Simulation summary

[r²SCAN] amorphous InGaZnO4 of low density (5.24 g/cm³), O atom (bonded to 3 In; 3.05 Å from the defect) at interstitial H (charge -1; as H on metal; nearest metals In at 1.7 Å, Ga at 2.7 Å, Zn at 3.0 Å, Zn at 3.3 Å and Ga at 3.5 Å) (remark: not checked against measurements; a learned potential made the glass; usually not the lowest form at this charge; without the cell's charged background, about 0.2 eV higher per unit of positive charge; with the core hole its sign may differ): initial-state O 1s core-level binding energy shift relative to the O average in the defect-free film = -0.21 eV, initial-state ΔBE(O 1s) vs. the same atom without the defect = -0.26 eV
[r²SCAN] amorphous-phase Ga2O3, O atom (bonded to 3 Ga; 2.50 Å from the defect) at an O vacancy (charge +2; the missing O was bonded to 3 Ga; nearest metals Ga at 1.8 Å, Ga at 2.2 Å, Ga at 2.4 Å, Ga at 2.4 Å and Ga at 3.2 Å) (remark: not checked against measurements; a learned potential made the glass; includes a lasting rearrangement of the glass; without the cell's charged background, about 0.2 eV higher per unit of positive charge; with the core hole its sign may differ): initial-state O 1s core-level binding energy shift relative to the O average in the defect-free film = -0.22 eV, initial-state ΔBE(O 1s) vs. the same atom without the defect = 0.26 eV
[r²SCAN] amorphous In-Ga-Zn oxide (In:Ga:Zn = 2:1:2), O atom (bonded to 1 In, 1 Ga and 1 Zn; 3.26 Å from the defect) at interstitial H (charge -1; as a hydroxyl; nearest metals In at 2.6 Å, Zn at 2.7 Å, In at 2.7 Å, In at 2.7 Å and In at 2.8 Å) (remark: not checked against measurements; a learned potential made the glass; it may ionize in a larger cell; metals trap two of the electrons, and in HSE06 such forms are almost never as stable as charge +1; includes a lasting rearrangement of the glass; without the cell's charged background, about 0.2 eV higher per unit of positive charge; with the core hole its sign may differ): initial-state O 1s core-level binding energy shift relative to the O average in the defect-free film = -0.25 eV, initial-state ΔBE(O 1s) vs. the same atom without the defect = -0.19 eV
[r²SCAN] amorphous indium gallium zinc oxide with an atomic ratio of In:Ga:Zn = 2:1:1, O atom (bonded to 2 In and 1 Ga; 3.24 Å from the defect) at an O vacancy (charge 0; the missing O was bonded to 2 In and 1 Ga; nearest metals In at 1.6 Å, In at 1.8 Å, In at 2.7 Å, Ga at 2.8 Å and Ga at 3.4 Å) (remark: not checked against measurements; a learned potential made the glass; with the core hole its sign may differ): initial-state O 1s core-level binding energy shift relative to the O average in the defect-free film = 0.13 eV, initial-state ΔBE(O 1s) vs. the same atom without the defect = -0.31 eV
[r²SCAN] amorphous indium gallium zinc oxide with an atomic ratio of In:Ga:Zn = 1:4:1, O atom (bonded to 2 In and 1 Ga; 3.88 Å from the defect) at interstitial H (charge -1; as a hydroxyl; nearest metals Ga at 2.4 Å, Ga at 2.4 Å, Ga at 2.5 Å, In at 2.7 Å and In at 2.9 Å) (remark: not checked against measurements; a learned potential made the glass; metals trap two of the electrons, and in HSE06 such forms are almost never as stable as charge +1; includes a lasting rearrangement of the glass; without the cell's charged background, about 0.2 eV higher per unit of positive charge; with the core hole its sign may differ): initial-state O 1s core-level binding energy shift relative to the O average in the defect-free film = -0.44 eV, initial-state ΔBE(O 1s) vs. the same atom without the defect = 0.10 eV
[r²SCAN] amorphous ternary oxide containing indium and gallium in a mole ratio of 3 to 1, O atom (bonded to 3 In; 2.55 Å from the defect) at interstitial H (charge -1; as a hydroxyl; nearest metals In at 2.4 Å, In at 2.5 Å, In at 2.6 Å, Ga at 2.9 Å and In at 2.9 Å) (remark: not checked against measurements; a learned potential made the glass; it may ionize in a larger cell; metals trap two of the electrons, and in HSE06 such forms are almost never as stable as charge +1; without the cell's charged background, about 0.2 eV higher per unit of positive charge; with the core hole its sign may differ): initial-state O 1s core-level binding energy shift relative to the O average in the defect-free film = -0.35 eV, initial-state ΔBE(O 1s) vs. the same atom without the defect = -0.25 eV
[r²SCAN] amorphous indium gallium zinc oxide with an atomic ratio of In:Ga:Zn = 4:1:1, O atom (bonded to 4 In; 3.49 Å from the defect) at interstitial H (charge -1; as H on metal; nearest metals In at 1.8 Å, In at 2.0 Å, In at 2.9 Å, In at 3.0 Å and Ga at 3.0 Å) (remark: not checked against measurements; a learned potential made the glass; usually not the lowest form at this charge; without the cell's charged background, about 0.2 eV higher per unit of positive charge; with the core hole its sign may differ): initial-state O 1s core-level binding energy shift relative to the O average in the defect-free film = -0.14 eV, initial-state ΔBE(O 1s) vs. the same atom without the defect = -0.06 eV
[r²SCAN] amorphous In-Zn oxide (In:Zn = 2:1), O atom (bonded to 4 In; 2.82 Å from the defect) at interstitial H (charge +1; as a hydroxyl; nearest metals Zn at 2.4 Å, In at 2.7 Å, In at 2.7 Å, Zn at 2.8 Å and In at 2.9 Å) (remark: not checked against measurements; a learned potential made the glass; includes a lasting rearrangement of the glass; without the cell's charged background, about 0.2 eV higher per unit of positive charge; with the core hole its sign may differ): initial-state O 1s core-level binding energy shift relative to the O average in the defect-free film = 0.14 eV, initial-state ΔBE(O 1s) vs. the same atom without the defect = -0.01 eV
[PBEsol on r2SCAN geometries] amorphous Ta2O5 between TiN(001) electrodes, model's only O atom bonded to one Ta in the amorphous Ta2O5 in a stack (remark: atoms' shifts narrowly missed their lab check; one small model of the interface; the shift's zero is unsure by a few tenths of an eV): initial-state O 1s binding-energy shift (relative to the mean line 3 to 5.5 Å from the metal in the amorphous Ta2O5) = -0.88 eV
[r²SCAN] amorphous indium gallium zinc oxide with an atomic ratio of In:Ga:Zn = 10:1:1, O atom (neighbours Ga at 1.90 Å (which has 4 O), In at 2.10 Å (5 O), In at 2.22 Å (5 O), In at 2.32 Å (6 O); 2.71 Å from the defect) at an O vacancy holding one H (charge +1; as H on metal; the missing O was bonded to 3 In; nearest metals In at 2.1 Å, In at 2.3 Å, In at 2.4 Å, In at 2.9 Å and Zn at 3.2 Å) (remark: not checked against measurements; a learned potential made the glass; without the cell's charged background, about 0.2 eV higher per unit of positive charge; with the core hole its sign may differ): initial-state O 1s core-level binding energy shift relative to the O average in the defect-free film = 0.85 eV, initial-state ΔBE(O 1s) vs. the same atom without the defect = 0.38 eV
[r²SCAN] amorphous ternary oxide containing indium and zinc in a mole ratio of 1 to 5, O atom (bonded to 1 In and 3 Zn; 3.91 Å from the defect) at interstitial H (charge -1; as a hydroxyl; nearest metals Zn at 2.3 Å, Zn at 2.3 Å, In at 2.5 Å, Zn at 2.6 Å and Zn at 2.6 Å) (remark: not checked against measurements; a learned potential made the glass; it may ionize in a larger cell; metals trap two of the electrons, and in HSE06 such forms are almost never as stable as charge +1; includes a lasting rearrangement of the glass; without the cell's charged background, about 0.2 eV higher per unit of positive charge; with the core hole its sign may differ): initial-state O 1s core-level binding energy shift relative to the O average in the defect-free film = -0.34 eV, initial-state ΔBE(O 1s) vs. the same atom without the defect = 0.05 eV
[r²SCAN] amorphous indium gallium zinc oxide with an atomic ratio of In:Ga:Zn = 1:3:2, O atom (bonded to 3 Ga; 2.09 Å from the defect) at an O vacancy holding one H (charge -1; as H on metal; the missing O was bonded to 1 Ga and 3 Zn; nearest metals Ga at 1.6 Å, Zn at 1.6 Å, Ga at 2.0 Å, Ga at 3.2 Å and Ga at 3.3 Å) (remark: not checked against measurements; a learned potential made the glass; it may ionize in a larger cell; metals trap two of the electrons, and in HSE06 such forms are almost never as stable as charge +1; without the cell's charged background, about 0.2 eV higher per unit of positive charge; with the core hole its sign may differ): initial-state O 1s core-level binding energy shift relative to the O average in the defect-free film = 0.35 eV, initial-state ΔBE(O 1s) vs. the same atom without the defect = -0.07 eV